First-principles data

According to PET-OMat-S (machine-learned potential), Sr3Ni3Ga4 (R3m, rhombohedral) has a formation energy of -0.4 eV per atom.